First-principles data

## Al3Pt4Hf (No. 166)
DFT-r2SCAN results
hafnium 5d density of states at the Fermi energy per eV per hafnium atom: 0.70
platinum 5d density of states at the Fermi energy per eV per platinum atom: 0.21
aluminum 3p density of states at the Fermi energy per eV per aluminum atom: 0.18